Calculated properties

According to PBE, indium aluminum cadmium oxide (InAlCdO4) (space group R3m, no. 160) has an electron band mass of 0.21 m_0.

At the r2SCAN level, O4 Si1 Sn1 (space group Cc, no. 9) (-0.5% uniaxial deformation along [100]) shows an electron band mass of 0.75 m_0.

According to LDA, S1 Se5 Sn8 Te2 (space group Pm, no. 6) (remark: doubtful) has an electron band mass of 0.20 m_0.

According to PBEsol, S5 Se3 Zn8 (space group P3m1, no. 156) (+2% biaxial strain in (0001), no Poisson relaxation) has an electron band mass of 0.13 m_0.

According to SCAN, Ge1 N8 Sn5 (space group F-43m, no. 216) (uniaxial ε_[001] = +3%, ε_⊥ = 0) has an electron band mass of 0.10 m_0.

According to rVV10, Pb4NF4Cl (space group Cm) has an electron band mass of 0.70 m_0.

At the revTPSS level, LaYLu2O6 (space group Pm) (remark: doubtful) shows an electron band mass of 0.53 m_0.

At the PBEsol level, Br1 Ca2 Cl5 K2 (space group Cmmm, no. 65) shows an electron band mass of 0.44 m_0.

According to PBEsol, Al2 Ga1 In1 P3 Sb1 (space group P1, no. 1) (keeping the InAl2GaAs3Sb lattice) has an electron band mass of 0.07 m_0.

According to GLLB-SC, Ge1 S3 Sr1 (space group R3m, no. 160) (remark: doubtful) has an electron band mass of 0.64 m_0.

According to PBE, barium titanium tin oxide (Ba3Ti2SnO9) (space group P4/mmm, no. 123) has an electron band mass of 0.67 m_0.

At the PBE level, As1 Ga4 P3 (space group Amm2, no. 38) shows an electron band mass of 0.09 m_0.

According to r2SCAN+rVV10, Ga6 S1 Se3 Te2 (space group Cm, no. 8) has an electron band mass of 0.20 m_0.

According to LDA, β-Cu2HgI4 (+2.4% equibiaxial strain in (100)) has an electron band mass of 0.16 m_0.

At the GFN1-xTB (tight binding) level, Ge1 N8 Si5 (space group Pm, no. 6) shows an electron band mass of 0.89 m_0.

At the r2SCAN level, silver aluminum gallium sulfide (Ag2AlGaS4) (space group I-4, no. 82) shows an electron band mass of 0.22 m_0.

At the GFN1-xTB (tight binding) level, β-SiC (sheared by +3.6% between the [001] and [110] axes) (remark: doubtful) shows an electron band mass of 0.43 m_0. In the lab, unstrained SiC (3C, F-43m) shows an electron mass of 0.32 m_e (conductivity).

At the PBEsol level, hexagonal Gd2O3 (space group P-3m1) (-2% uniaxial strain along [11-20]) (remark: doubtful) shows an electron band mass of 3.05 m_0.

According to PBE, bismuth lead tantalum oxide (BiPb2TaO6) (space group Fm-3m, no. 225) has an electron band mass of 0.34 m_0.

At the PBEsol level, yttrium scandium indium nitride (YSc2InN4) (space group Cm, no. 8) (remark: doubtful) shows an electron band mass of 0.40 m_0.

According to LDA, Zn3O2S (space group Imm2) (at 3 GPa) has an electron band mass of 0.16 m_0.

At the PBE level, indium gold oxide (InAu7O4) (space group C2/m, no. 12) shows an electron band mass of 0.73 m_0.

At the LDA level, sodium lithium niobium oxide (NaLiNb2O6) (space group R3, no. 146) shows an electron band mass of 1.41 m_0.

At the r2SCAN level, sinoite (Si2N2O) shows an electron band mass of 0.46 m_0.